Simulation summary

A neutral W vacancy in Nb6WRh (space group I4/mmm) (32-atom cell, from the pure elements) was studied in r2SCAN+SOC (remark: doubtful: it includes the strain energy of another functional's geometry), where its energy of formation equals 2.19 eV.
Within r2SCAN, Zn incorporated on the In sublattice in hexagonal Hf10In3Sb3 (space group P-62m) (on 1 of 6 sublattice sites) is found to have a lattice parameter a of 8.364 Å, a c of 5.694 Å, an average of the 11 shortest interatomic distances from the doping site of 2.979 Å and a change in average atomic volume of -0.949 %.
The (100) surface of CaCoPdGe2 (space group I-4m2) (6.1 Å film) was studied in TASK (remark: doubtful), where its work function equals 3.50 eV.
orthorhombic Hf2Pd2Au (space group Cmcm) was studied in PET-MAD-S 1.6 (machine-learned potential) (remark: doubtful), where its heat of formation equals -0.70 eV/atom.
Within r2SCAN, Lu incorporated on the La sublattice in orthorhombic LaTa2N4 (space group Cmcm) (on 1 of 6 sublattice sites) is found to have an electronic density of states near the Fermi level (within about 0.4 eV) of 0.162 states/eV per atom.
tetragonal Sn2HgBi2(100) (space group P4/mbm) (12.9 Å slab) was studied in MS0, where its electronic density of states near the Fermi level (within about 0.2 eV) equals 0.342 states/eV per atom.
Within r2SCAN, monoclinic In5P3Sb2(100) (space group C2) (19.4 Å slab) is found to have an average nearest-neighbor distance of 2.620 Å, a geometric slab thickness excluding atomic radii of 19.05 Å and a shortest interatomic distance d_min of 2.540 Å.
Within PBEsol, monoclinic Ti4W(010) (space group P2_1/m) (9.1 Å slab) is found to have an electronic density of states near the Fermi level (within about 0.2 eV) of 1.622 states/eV per atom.
Within MACE-MPA-0 (machine-learned potential), Se incorporated on the Te sublattice in orthorhombic Sn2STe (space group Pmc2_1) (on 1 of 8 sublattice sites) (remark: doubtful: it relaxed to a cell whose proportions differ from the given one's by over 8%) is found to have a substitution energy E_sub of -0.40 eV.
monoclinic PtPdS4 (space group C2/m) was studied in r2SCAN+D3(BJ), where its incompressibility equals 46 GPa.
monoclinic Co4Pt5Cu (space group Cm) was studied in PET-OMat-S (machine-learned potential), where its incompressibility equals 202 GPa.
Within r2SCAN+SOC, L12 Pt3Sn(111) (space group Pm-3m) (11.6 Å slab) is found to have a surface formation energy of 1.38 J m-2.
Within PBEsol, monoclinic Al4Se3STe2 (space group Cm) (remark: doubtful) is found to have a hole eff. mass (directional harmonic avg.) of 0.559 m0.
Within HSE06, tetragonal V5Al4 (space group I4/mmm) (remark: doubtful: it includes the strain energy of another functional's geometry) is found to have a heat of formation of -0.25 eV/atom.
Within r2SCAN+SOC, Hg substituting for Au in Ca4AuBi3 (space group P4/mmm) (1 in 4) is found to have an electronic density of states near the Fermi level (within about 0.4 eV) of 0.354 states/eV per atom.
Within HSE06, orthorhombic MoNi3 (space group Pmmn) (remark: doubtful: it includes the strain energy of another functional's geometry) is found to have a heat of formation of 0.08 eV/atom.
Within r2SCAN, In2Ga6AsPSb6 (space group Imm2) (remark: doubtful: the gap is so narrow that the bands may be inverted) is found to have a CBM effective mass of 0.02 m0.
A neutral Cu vacancy defect in triclinic KCu2BiCl6 (space group P-1) (30-site supercell, all Δμ = 0 relative to the elemental phases) was studied in PBEsol+D3 (remark: doubtful: it includes the strain energy of another functional's geometry), where its energy of formation equals 0.03 eV.
A neutral Cr vacancy in CrCo2Zn2 (space group I4/mmm) (25-atom cell, from the pure elements) was studied in PBEsol, where its energy of formation equals 2.67 eV.
Within PBEsol, hexagonal Hf4AuZnC2 (space group P-6m2) is found to have a heat of formation of -0.66 eV/atom.
tetragonal YLu5Ru4Ni2 (space group I4/mmm) was studied in PBEsol, where its longitudinal wave velocity of the polycrystalline aggregate equals 4.164 km s⁻¹, its polycrystalline shear wave velocity equals 2.215 km s⁻¹ and its θ_D^el equals 282.6 K.
cubic TaMnCo2(110) (space group Fm-3m) (6.2 Å slab) was studied in PBEsol, where its work function equals 4.65 eV.
Within r2SCAN, monoclinic AgZnGaTe3(010) (space group Cm) (8.7 Å slab) is found to have an ionisation energy of 5.35 eV.
Within HSE06, monoclinic Ti2W2C3(001) (space group C2/m) (5.1 Å slab) (remark: doubtful: it includes the strain energy of another functional's geometry) is found to have a surface formation energy of 2.89 J m-2.
Be2Cd5GaSe8 (space group I222) (far pair) was studied in BEEF-vdW (remark: doubtful: it includes the strain energy of another functional's geometry), where its E_int of the pair (< 0 for attraction) equals -0.280 eV.
The (110) surface of ScHfCu (space group I4mm) (4.4 Å film) was studied in BLYP, where its electronic density of states near the Fermi level (within about 0.2 eV) equals 1.057 states/eV per atom.
Within LDA, cubic SrReF6 (space group Fm-3m) is found to have a highest spin magnetic moment among all atomic sites of 2.194 μB.
Within HSE06+D3(BJ), a neutral Ta-on-Sn antisite defect in monoclinic TaSn2S4Se2 (space group C2/m) (27-site supercell, all Δμ = 0 relative to the elemental phases) (remark: doubtful: it includes the strain energy of another functional's geometry) is found to have an energy of formation of -1.22 eV.
Within r2SCAN+SOC, a neutral C vacancy defect (site 2 of 4) in triclinic Si7C4Ge3 (space group P1) (28-site supercell, all Δμ = 0 relative to the elemental phases) (remark: doubtful: it includes the strain energy of another functional's geometry) is found to have an energy of formation of 1.36 eV.
Within LDA, monoclinic CrRh2Te4 (space group C2/m) is found to have an electronic density of states near the Fermi level (within about 0.2 eV) of 0.711 states/eV per atom, an electron spin polarization in an energy window around E_F of -0.31 % and a highest spin magnetic moment among all atomic sites of 2.469 μB.
Se incorporated on the Br sublattice in tetragonal K2PtBr4 (space group P4/mmm) (on 1 of 16 sublattice sites) was studied in BLYP, where its cell spin magnetic moment equals 1 μB and its highest spin magnetic moment among all atomic sites equals 0.542 μB.
Within r2SCAN+D3(BJ)-ATM, trigonal CsRbZn2P2 (space group P-3m1) is found to have a hole eff. mass (directional harmonic avg.) of 0.223 m0.